DFT results

orthorhombic HfS3Sn [Pnma, no. 62]; full matrix elements in PBEsol, on HSE06's bands; hole mobility calculated with full matrix elements 44 cm2/V·s
monoclinic ordered CuAlTe1.5S0.5 [C2, no. 5]; full matrix elements in PBEsol, on HSE06's bands; hole mobility calculated with full matrix elements 280 cm2/V·s
half-Heusler ScAuSn [F-43m]; full matrix elements in PBEsol, on HSE06's bands; hole mobility calculated with full matrix elements 720 cm2/V·s
defect chalcopyrite cadmium aluminum selenide [I-4, no. 82]; full matrix elements in PBEsol, on HSE06's bands; hole mobility calculated with full matrix elements 15 cm2/V·s
rhombohedral As2Au3Rb3 [R-3m, no. 166]; full matrix elements in PBEsol, on HSE06's bands; hole mobility calculated with full matrix elements 8 cm2/V·s
rhombohedral AlCdSbTe [R3m, no. 160]; full matrix elements in PBEsol, on HSE06's bands; hole mobility calculated with full matrix elements 330 cm2/V·s